Calculated properties

Within DFT-PBEsol, CrPtS2 [R-3m] (remark: without LO-TO splitting) is found to have a top zone-centre optical mode of 479 1/cm.
Within PET-OMAD-S+D3(BJ) (machine-learned potential), hexagonal CuCN [P6mm, No. 183] (remark: doubtful: it relaxed to a cell whose proportions differ from the given one's by over 8%; without LO-TO splitting) is found to have a top zone-centre optical mode of 2232 1/cm.
cubic Cs2RbWF6 [Fm-3m, No. 225] was studied in PET-MAD-S 1.6 (machine-learned potential) (remark: without LO-TO splitting), where its top zone-centre optical mode equals 522 1/cm.
tetragonal Y2ScCu3 [P4/mmm, No. 123] was studied in PET-OMAD-S (machine-learned potential) (remark: without LO-TO splitting), where its top zone-centre optical mode equals 210 1/cm.
Within DFT (r2SCAN), monoclinic BaSr2ZnTe4 [P2/m, No. 10] (remark: without LO-TO splitting) is found to have a top zone-centre optical mode of 162 1/cm.
trigonal PbRuTeO6 [P312, No. 149] was studied in vdW-DF2 (remark: without LO-TO splitting), where its top zone-centre optical mode equals 591 1/cm.
Within DFT (r2SCAN), GaAlN2 [R-3m] (remark: without LO-TO splitting) is found to have a top zone-centre optical mode of 785 1/cm.
orthorhombic Co2N [Pnnm, No. 58] (+1.8% shear, axes [001] and [100]) was studied in hybrid DFT (HSE06) (remark: without LO-TO splitting), where its top zone-centre optical mode equals 647 1/cm.
Hf2PtS4Se2 [C2/m] was studied in r2SCAN+D3(BJ) (remark: without LO-TO splitting), where its top zone-centre optical mode equals 333 1/cm.
hexagonal Ti4AuSnC2 [P-6m2, No. 187] was studied in DFT-PBEsol (remark: without LO-TO splitting), where its top zone-centre optical mode equals 629 1/cm.
Within DFT-PBEsol, cubic TiIr7 [Fm-3m, No. 225] ((001) plane strained biaxially by -2%) (remark: without LO-TO splitting) is found to have a top zone-centre optical mode of 234 1/cm.
Within EAM (force field), trigonal Ta5Mo [P-3m1, No. 164] (remark: without LO-TO splitting) is found to have a top zone-centre optical mode of 190 1/cm.
Within DFT-PBEsol, Cs2RbAsF6 [Fm-3m] (remark: without LO-TO splitting) is found to have a top zone-centre optical mode of 477 1/cm.
Ag2InGaO4 [P-6m2] was studied in DFT-PBEsol (remark: without LO-TO splitting), where its top zone-centre optical mode equals 658 1/cm.
Within SevenNet-0 (machine-learned potential), orthorhombic SnGe8Pb3 [Pmm2, No. 25] (remark: doubtful: it relaxed to a cell whose proportions differ from the given one's by over 8%; without LO-TO splitting) is found to have a top zone-centre optical mode of 210 1/cm.
orthorhombic ordered Cd0.25Zn0.25Hg0.5S0.25Te0.75 [Amm2, No. 38] was studied in rev-vdW-DF2 (remark: without LO-TO splitting), where its top zone-centre optical mode equals 222 1/cm.
Within DFT-PBEsol, trigonal CaSnF6 [P312, No. 149] (16 GPa) (remark: without LO-TO splitting) is found to have a top zone-centre optical mode of 643 1/cm.
rhombohedral Na2LiRhCl6 [R3, No. 146] was studied in DFT (r2SCAN) (remark: without LO-TO splitting), where its top zone-centre optical mode equals 323 1/cm.
Within DFT (r2SCAN), tetragonal Zr2Ti2PbP [I4mm, No. 107] (remark: without LO-TO splitting) is found to have a top zone-centre optical mode of 330 1/cm.
Within hybrid DFT (HSE06), orthorhombic W3Ir5 [Amm2, No. 38] (remark: without LO-TO splitting) is found to have a top zone-centre optical mode of 211 1/cm.
Within DFT (LDA), tetragonal FrNa2AsTe4 [I-42m, No. 121] (remark: without LO-TO splitting) is found to have a top zone-centre optical mode of 232 1/cm.
Within DFT-PBEsol, In4GaAs4Sb [R3m] (on the lattice of In4GaP4Sb) (remark: without LO-TO splitting) is found to have a top zone-centre optical mode of 267 1/cm.
monoclinic Hf3N4 [C2/m, No. 12] was studied in DFT (r2SCAN) (remark: without LO-TO splitting), where its top zone-centre optical mode equals 779 1/cm.
Within DFT-PBEsol, V2ZrN [Cmmm] (remark: without LO-TO splitting) is found to have a top zone-centre optical mode of 641 1/cm.